| formula | space group | case | functional | result |
|---|---|---|---|---|
| BaSr2CdFe2O6 | Cm | - | revPBE | density of states within about 0.4 eV of the Fermi level 0.298 states/eV per atom; spin polarisation near the Fermi level -43.10 %; largest spin moment on one atom 2.800 μB |
| WNbS2Se2 | P3m1 | point defect Se(S)^{×} (next to 3 Nb), 24-atom supercell | PBE+D3(BJ) | density of states within about 0.4 eV of the Fermi level 0.378 states/eV per atom |